DFT results

Formula, Space group, System, Theory, Result
InGaPAs, R3m, "+1.5% uniaxial strain along [0001], other dimensions held", PBEsol, mean distance to the nearest neighbour 2.487 Å; shortest distance from Ga to its first shell of neighbours 2.459 Å; longest distance from Ga to its first shell of neighbours 2.464 Å
WMoS2Te2, P-6m2, +2.25% shear strain between [11-20] and [0001], PBE+D3(BJ), mean distance to the nearest neighbour 2.564 Å; shortest distance from Te to its first shell of neighbours 2.687 Å; longest distance from Te to its first shell of neighbours 2.692 Å
CrTiCN, Cm, +2.4% shear strain between [001] and [010], PBEsol, mean distance to the nearest neighbour 2.047 Å; shortest distance from Ti to its first shell of neighbours 2.078 Å; longest distance from Ti to its first shell of neighbours 2.119 Å
Rb2 Te1, "Fm-3m, no. 225", in the unit cell of K2Te, LDA, mean distance to the nearest neighbour 3.438 Å; mean distance from the Rb site to its 4 nearest neighbours 3.438 Å
Pb2MgMoO6, I4/m, "-3% biaxial strain in the (001) plane, other dimensions held", PBE, mean distance to the nearest neighbour 2.062 Å; shortest distance from Mo to its first shell of neighbours 1.909 Å; longest distance from Mo to its first shell of neighbours 1.948 Å
Au1 Cu1 In1, "Cmcm, no. 63", "+2% equibiaxial strain in (001), other strain components zero", PBE, mean distance to the nearest neighbour 2.798 Å; shortest distance from Cu to its first shell of neighbours 2.783 Å; longest distance from Cu to its first shell of neighbours 2.874 Å
Al8 Cu3 Ir1, "C222, no. 21", "+3% equibiaxial strain in (010), other strain components zero", r2SCAN, mean distance to the nearest neighbour 2.568 Å; shortest distance from Ir to its first shell of neighbours 2.503 Å; longest distance from Ir to its first shell of neighbours 2.613 Å
SnGe3, Cm, +4.5% shear strain between [001] and [100], PBEsol, mean distance to the nearest neighbour 2.501 Å; shortest distance from Ge to its first shell of neighbours 2.459 Å; longest distance from Ge to its first shell of neighbours 2.649 Å
Ga1 Ge1 Sc1 Se4, "I-4m2, no. 119", in the unit cell of GeScSbSe4, PBEsol, mean distance to the nearest neighbour 2.695 Å; mean distance from the Ga site to its 6 nearest neighbours 2.747 Å
Sc3B5N8, C2, on the lattice of Al3B5N8, PBE, mean distance to the nearest neighbour 1.538 Å; mean distance from the Sc site to its first shell of neighbours 2.048 Å
Mo1 Re1 S2 Te2, "Imm2, no. 44", "+3% equibiaxial strain in (001), other strain components zero", PBE, mean distance to the nearest neighbour 2.521 Å; shortest distance from S to its first shell of neighbours 2.355 Å; longest distance from S to its first shell of neighbours 2.362 Å
S3 Se3 Te2 Zr4, -, free-standing 2D crystal, PBE+D3(BJ), mean distance to the nearest neighbour 2.643 Å; height between the outermost atoms 9.623 Å; lattice constant a 3.728 Å; lattice constant b 6.469 Å; mean distance from the Zr site to its 6 nearest neighbours 2.694 Å
Hf1 Si1, "Cmmm, no. 65", in the unit cell of NbSi, r2SCAN, mean distance to the nearest neighbour 2.591 Å; mean distance from the Hf site to its 4 nearest neighbours 2.591 Å
ordered In0.5Al0.5N, "R-3m, no. 166", in the unit cell of ScAlN2, PBEsol, mean distance to the nearest neighbour 2.094 Å; mean distance from the In site to its 6 nearest neighbours 2.236 Å
hcp Tm, -, "+3% equibiaxial strain in (0001), other strain components zero", LDA, mean distance to the nearest neighbour 3.457 Å; shortest distance from Tm to its first shell of neighbours 3.457 Å; longest distance from Tm to its first shell of neighbours 3.511 Å
Br2 Ca2 Cu1 O2, -, "free-standing 2D crystal, under an in-plane biaxial strain of +0.8%", PBEsol, mean distance to the nearest neighbour 2.373 Å; height between the outermost atoms 5.920 Å; shortest distance from Br to its first shell of neighbours 2.960 Å; longest distance from Br to its first shell of neighbours 3.069 Å